First-principles data

compound; system; method; remark; result
Ce-doped wurtzite ZnO with Ce on 4.17% of cation sites and charge-compensating vacancies on 4.17% of cation sites; fully relaxed Zn44Ce2O48 supercell, one special quasi-random structure; GGA-PBEsol; not checked against measurements; "unit-cell parameter a 3.221 Å; c lattice parameter 5.243 Å"
layered hexagonal phase of AlN containing calcium at 16.7% and silicon at 16.7% of the cation sites, constrained to stay flat; epitaxially strained to the (0001) plane of the wurtzite phase at +2% biaxial strain, single Al32Ca8Si8N48 SQS; GGA-PBEsol; not checked against measurements; "unit-cell parameter a 3.251 Å; c lattice parameter 4.468 Å"
16-formula-unit anatase TiO2 cell containing 1 substitutional La_Ti and 1 interstitial Li_i; most stable arrangement identified, P1 cell fully relaxed at 0 GPa, ideal anatase axis convention with a ≤ b; DFT-LDA; not checked against measurements; "cell parameter a 3.765 Å; b 3.791 Å; unit cell parameter c 9.810 Å; V/f.u. 35.00 Å3; maximum lattice angle deviation from 90° 0.2 degrees"
rock salt AlN with Si on 2.08% of the cation sites and C on 2.08% of the anion sites; stress-free, one quasi-random Al47SiCN47 cell; r²SCAN+rVV10; not checked against measurements; unit-cell parameter a 4.035 Å
perovskite SrZrO3 supercell of 8 formula units with 1 Zr replaced by Al and another 1 by Ta; lowest-energy config. found, stress = 0, SG P-1, pseudocubic a ≤ b ≤ c; GGA-PBEsol; not checked against measurements; "cell parameter a 4.038 Å; b 4.039 Å; unit cell parameter c 4.048 Å; V/f.u. 66.02 Å3; average bond angle at anions shared by neighboring octahedra 160.3 degrees; maximum lattice angle deviation from 90° 0.1 degrees"
Mg+Hf co-substituted rocksalt Al0.75Sc0.25N (cation-site fractions: 8.33% Mg, 8.33% Hf); fully relaxed Al28Sc12Hf4Mg4N48 supercell, one special quasi-random structure; r²SCAN; not checked against measurements; unit-cell parameter a 4.251 Å
wz-GaN alloyed with P at an anion fraction of 2.08%; no applied stress or strain, modeled with a Ga48PN47 cell; GGA-PBEsol; not checked against measurements; "unit-cell parameter a 3.196 Å; c lattice parameter 5.210 Å"
layered hexagonal phase of AlN containing magnesium at 16.7% and silicon at 16.7% of the cation sites, constrained to stay flat; epitaxially strained to the (0001) plane of the wurtzite phase at +1% biaxial strain, single Al32Mg8Si8N48 SQS; DFT-LDA; not checked against measurements; "unit-cell parameter a 3.131 Å; c lattice parameter 4.319 Å"
Ga-doped rocksalt Zn0.67Mg0.33O with Ga on 4.17% of cation sites and charge-compensating cation vacancies on 2.08%; fully relaxed Zn29Mg16Ga2O48 supercell, one special quasi-random structure; DFT-LDA; not checked against measurements; unit-cell parameter a 4.192 Å
layered hexagonal phase of AlN containing calcium at 8.33% and titanium at 8.33% of the cation sites, constrained to stay flat; epitaxially strained to the (0001) plane of the wurtzite phase at +3% biaxial strain, single Al40Ca4Ti4N48 SQS; r²SCAN+rVV10; not checked against measurements; "unit-cell parameter a 3.275 Å; c lattice parameter 4.332 Å"
NaTaO3 crystallized in a perovskite lattice; film orientation: (110), biaxial strain: 0%, SG: P-1, axes: pseudocubic, a ≤ b; DFT-LDA; not checked against measurements; "cell parameter a 3.844 Å; b 3.851 Å; unit cell parameter c 3.847 Å; V/f.u. 56.94 Å3; average bond angle at anions shared by neighboring octahedra 155.0 degrees; maximum lattice angle deviation from 90° 0.4 degrees"
perovskite-type CaTiO3 in which strontium replaces 6 of the calcium atoms and hafnium replaces 6 of the titanium atoms in 8 formula units; single SQS, zero stress, space group P1, pseudocubic axes with a ≤ b ≤ c; GGA-PBEsol; not checked against measurements; "cell parameter a 3.995 Å; b 4.003 Å; unit cell parameter c 4.037 Å; V/f.u. 64.55 Å3"
Pca2₁ Hf0.5Zr0.5O2:N (3.12% anion-site substitution, 1.56% of O sites vacant for charge compensation); (001) layer biaxially strained by -2%, one Hf16Zr16O61N2 quasirandom cell, no configurational averaging; DFT-LDA; not checked against measurements; "unit-cell parameter a 5.090 Å; lattice parameter b 4.899 Å; c lattice parameter 5.105 Å"
Be+Sn co-substituted rocksalt AlN (cation-site fractions: 25% Be, 25% Sn); fully relaxed Al24Be12Sn12N48 supercell, one special quasi-random structure; GGA-PBEsol; not checked against measurements; unit-cell parameter a 4.219 Å
layered hexagonal (held flat) Zn0.67Mg0.33O with Ce on 2.08% of the cation sites and compensating vacancies on 2.08% of the cation sites; stress-free, one quasi-random Zn30Mg16CeO48 cell; r²SCAN; not checked against measurements; "unit-cell parameter a 3.463 Å; c lattice parameter 4.373 Å"
La/W co-substituted rutile TiO2 (2 La and 1 W per 16 f.u., each replacing one Ti); lowest-energy configuration in the search, zero-stress geometry, symmetry P1, a ≤ b along the parent rutile axes; r²SCAN+rVV10; "not checked against measurements; the rutile cell is partly reconstructed; the rutile cell can't hold a distortion that may lower it"; "cell parameter a 4.744 Å; b 4.749 Å; unit cell parameter c 3.113 Å; V/f.u. 34.85 Å3; maximum lattice angle deviation from 90° 4.8 degrees"
anatase TiO2 with 1 Pb for Ti and 2 interstitial H in 16 formula units; lowest arrangement found, stress-free, space group C2, the ideal anatase cell's axes a ≤ b; DFT-LDA; not checked against measurements; "cell parameter a 3.724 Å; b 3.724 Å; unit cell parameter c 10.054 Å; V/f.u. 34.85 Å3; maximum lattice angle deviation from 90° 0.2 degrees"
Sr,Nb-codoped polar orthorhombic HfO2 (Pca2₁) with 6.25% Sr and 12.5% Nb on the cation sites; fully relaxed Hf26Nb4Sr2O64 supercell, one special quasi-random structure; HSE; not checked against measurements; "unit-cell parameter a 5.271 Å; lattice parameter b 5.046 Å; c lattice parameter 5.103 Å"
P/Li co-substituted rutile TiO2 (3 P and 1 Li per 16 f.u., each replacing one Ti); lowest-energy configuration in the search, zero-stress geometry, symmetry P1, a ≤ b along the parent rutile axes; r²SCAN+rVV10; "not checked against measurements; the rutile cell can't hold a distortion that may lower it"; "cell parameter a 4.661 Å; b 4.696 Å; unit cell parameter c 2.934 Å; V/f.u. 32.02 Å3; maximum lattice angle deviation from 90° 3.8 degrees"
layered hexagonal phase of AlN containing zinc at 8.33% and hafnium at 8.33% of the cation sites, constrained to stay flat; epitaxially strained to the (0001) plane of the wurtzite phase at -1% biaxial strain, single Al40Zn4Hf4N48 SQS; r²SCAN; not checked against measurements; "unit-cell parameter a 3.134 Å; c lattice parameter 4.612 Å"
Zn/Sn co-doped zinc-blende GaN (16.7% Zn and 16.7% Sn, as fractions of cation sites); fully relaxed Ga32Zn8Sn8N48 supercell, one special quasi-random structure; r²SCAN+rVV10; not checked against measurements; unit-cell parameter a 4.577 Å
B/Lu co-doped zinc-blende AlN (16.7% B and 16.7% Lu, as fractions of cation sites); fully relaxed Al32B8Lu8N48 supercell, one special quasi-random structure; DFT-LDA; not checked against measurements; unit-cell parameter a 4.360 Å
rocksalt MgO with 1 Ti_Mg and 2 Li_Mg per 16 f.u.; lowest-energy config. found, stress = 0, SG I4/mmm, pseudocubic a ≤ b ≤ c; DFT-LDA; not checked against measurements; "cell parameter a 4.129 Å; b 4.165 Å; unit cell parameter c 4.165 Å; V/f.u. 17.91 Å3"
Zn/Ge co-doped zinc-blende GaN (4.17% Zn and 4.17% Ge, as fractions of cation sites); fully relaxed Ga44Zn2Ge2N48 supercell, one special quasi-random structure; r²SCAN+rVV10; not checked against measurements; unit-cell parameter a 4.491 Å